Task: estimate the DFT-r2SCAN result for KYO<sub>2</sub> (R-3m, #166) (at 600 K).
Answer: phonon thermal conductivity in the a direction inside one 100 nm grain 4.2 W m⁻¹ K⁻¹, κ<sub>L</sub> along b in a single 100 nm grain 4.2 W m⁻¹ K⁻¹ and intragranular κ<sub>lat</sub> along the c axis (grain size 100 nm) 1.8 W m⁻¹ K⁻¹

Task: estimate the DFT-r2SCAN result for Al4SnO7 (Pmn21) (at 300 K).
Answer: phonon thermal conductivity in the a direction inside one 100 nm grain 3.4 W m⁻¹ K⁻¹, κ<sub>L</sub> along b in a single 100 nm grain 4.9 W m⁻¹ K⁻¹ and intragranular κ<sub>lat</sub> along the c axis (grain size 100 nm) 5.2 W m⁻¹ K⁻¹

Q: What does DFT-r2SCAN give for LaSbO<sub>4</sub> (C2/c, #15) (at 300 K)?
A: The phonon thermal conductivity in the a direction inside one 100 nm grain is 5.6 W m⁻¹ K⁻¹, the κ<sub>L</sub> along b in a single 100 nm grain is 4.0 W m⁻¹ K⁻¹ and the intragranular κ<sub>lat</sub> along the c axis (grain size 100 nm) is 5.5 W m⁻¹ K⁻¹.

Q: What does DFT-r2SCAN give for Ba<sub>7</sub>Pt(BO<sub>3</sub>)<sub>6</sub> (R-3, #148) (at 300 K)?
A: The phonon thermal conductivity in the a direction inside one 100 nm grain is 1.1 W m⁻¹ K⁻¹, the κ<sub>L</sub> along b in a single 100 nm grain is 1.1 W m⁻¹ K⁻¹ and the intragranular κ<sub>lat</sub> along the c axis (grain size 100 nm) is 1.3 W m⁻¹ K⁻¹.

Q: What does DFT-r2SCAN give for Mg<sub>2</sub>BN<sub>2</sub>Cl (Pbca, #61) (at 300 K)?
A: The phonon thermal conductivity in the a direction inside one 100 nm grain is 1.9 W m⁻¹ K⁻¹, the κ<sub>L</sub> along b in a single 100 nm grain is 2.1 W m⁻¹ K⁻¹ and the intragranular κ<sub>lat</sub> along the c axis (grain size 100 nm) is 2.3 W m⁻¹ K⁻¹.

Task: estimate the DFT-r2SCAN result for Na<sub>2</sub>Ba<sub>2</sub>UO<sub>2</sub>S<sub>4</sub> (P-1, #2) (at 300 K).
Answer: phonon thermal conductivity in the a direction inside one 100 nm grain 0.89 W m⁻¹ K⁻¹, κ<sub>L</sub> along b in a single 100 nm grain 0.73 W m⁻¹ K⁻¹ and intragranular κ<sub>lat</sub> along the c axis (grain size 100 nm) 0.79 W m⁻¹ K⁻¹

Q: What does r²SCAN+rVV10 give for NaSrAs (P-62m, #189) (at 600 K)?
A: The phonon thermal conductivity in the a direction inside one 100 nm grain is 1.1 W m⁻¹ K⁻¹, the κ<sub>L</sub> along b in a single 100 nm grain is 1.1 W m⁻¹ K⁻¹ and the intragranular κ<sub>lat</sub> along the c axis (grain size 100 nm) is 1.4 W m⁻¹ K⁻¹.